| compound | system | functional | remark | lower limit of log10 of the uptake rate on TiC(100) over that on SiO2 (150 °C) | lower limit of log10 of the uptake rate on TiC(100) over that on SiO2 (250 °C) | lower limit of log10 of the uptake rate on TiC(100) over that on SiO2 (350 °C) | upper limit of log10 of the uptake rate on TiC(100) over that on SiO2 (150 °C) | upper limit of log10 of the uptake rate on TiC(100) over that on SiO2 (250 °C) | upper limit of log10 of the uptake rate on TiC(100) over that on SiO2 (350 °C) |
|---|---|---|---|---|---|---|---|---|---|
| clean TiC(100) vs. a-SiO2 with 4.1 OH/nm² | initial uptake of (cyclopentadienyl)tris(dimethylamido)hafnium with no inhibitor, precursor at 10 Pa | transition-state theory on rev-vdW-DF2//r²SCAN+rVV10 (no better than guessing on published processes) | this method missed its lab check on sticking probabilities; first steps on ideal surfaces, not a film's selectivity; one patch of a glass that a learned potential made; the limits are for a further step that takes 1 s or no time; the slab has a lower form; this approach missed its lab check on selectivity; uptake on TiC(100) is rough | -5.2 | -8.8 | -11.1 | -0.5 | -2.3 | -3.5 |